Within rev-vdW-DF2, Ir(C2H4)2(acac) on Ir(111) with 11.2 Al atoms nm⁻² preadsorbed (1.61 nm² cell, acac: acetylacetonate) (remark: the surface itself rearranges; an adsorbed state may be short-lived; the search may have missed a lower arrangement of the layer) is found to have a d_Ir–O of the adsorbed species of 2.11 Å.